DFT results

Mn at the Σ27 (115)[1-10] symmetric tilt grain boundary in fcc Cu, 1.0 solute atoms per nm²; GGA-PBEsol (remark: the same calculation in r2SCAN missed its lab check; may depend on the cell's size); strongest-binding-site segregation energy, relative to the most stable site in bulk Cu (negative if bound): -0.19 eV